crystal	symmetry	measured	method	remark	magnetic moment [μB per atom]
NaCl-type NpSb	-	-	GGA-PBE	-	2.0
LaCo3B2	P6/mmm	-	r²SCAN	-	0.1
Lu2MnFeO6	P21/c	-	r²SCAN	-	0.0
CrB-type ZrAl	-	-	r²SCAN	-	0.0
AuTaBr₈	P1̄	-	r²SCAN+D4	-	0.0
NbMo₃O₈	P1	-	r²SCAN	the magnetic order is undecided	0.1
CoFeCl₆	R3	-	r²SCAN+U	-	0.0
Cs₂GeI₂Br₄	I4/mmm	-	HSEsol	-	0.0
HgSe	I4	-	r²SCAN	-	0.0
BaSrPBr	R3m	-	r²SCAN	-	0.0
NaBiS₂	R3̄m	-	r²SCAN	-	0.0
CsB₂F₇	P2₁/m	-	r²SCAN0	-	0.0
Zr₂Ni₂In	P4₂/mnm	-	r²SCAN	-	0.0
hexagonal Fe₂P	-	saturation moment per atom 0.98 μB (hexagonal)	r²SCAN	-	1.0
Y4BiO4I	P4/mmm	-	r²SCAN+rVV10	-	0.0
YSbF₈	C2/c	-	GGA-PBE	-	0.0
Hf3Si	Pm-3m	-	GGA-PBE	-	0.0
MgMn2Ni4Sn	P4/mmm	-	r²SCAN	-	1.2
ReF₇	P1̄	-	r²SCAN+rVV10	-	0.0
K2CoF4	I4/mmm	-	r²SCAN+U	-	0.4
NiFe₃O₆	R3	-	r²SCAN+U	the magnetic order is undecided	0.2
PaTaN3	R3c	-	r²SCAN	-	0.1
VMoCl₄F₂	C2/m	-	r²SCAN+U	-	0.0
Li₃UN₃	Pm3̄m	-	GGA-PBE	-	0.0
K₂Tl₃I₅	C2/m	-	r²SCAN+rVV10	-	0.0
LiAc(SO₄)₂	P3̄m1	-	r²SCAN	-	0.0
FeWO₄Cl	P4/nmm	-	r²SCAN+U+rVV10	-	0.0
TlPb₃PrTe₅	R3m	-	r²SCAN	4f moments left out	0.0
KTi₂H₇	Amm2	-	r²SCAN	-	0.0
Na₂LaBiTe₄	C2/m	-	HSE06+D3	-	0.0
Sr2CrRuO6	P4/mmm	-	r²SCAN+U	-	0.0
Ag₄Ni₅O₁₀	P3m1	-	r²SCAN	-	0.2